Computed values

compound	space group	system	functional	remark	average electron effective mass [m0]
LiTlO	Pmmn	-	AM05	-	0.44
Ag₄Cl₅Cu	R3m, #160	biaxially strained by +0.8% in the (0001) plane	r²SCAN	-	0.30
Pt₂Se₈SnZr	P1, #1	-	OFR2	-	0.69
CaMgMo2N6	P1	-1% biaxial strain in the (010) plane	SCAN	-	0.82
Al₇P₄Sb₃	R3, #146	biaxially strained by -2% in the (112̄0) plane	GGA-PBEsol	-	0.31
Hg₃PbTe₄	R3m, #160	-	LAK	doubtful: the gap is so narrow that the bands may be inverted	0.06
B₂BaNa₂O₆Sr	Cm, #8	biaxially strained by -2% in the (100) plane	HSE06	-	0.52
S₂Se₂SnZr	P4̄, #81	-	GGA-PBEsol	-	0.66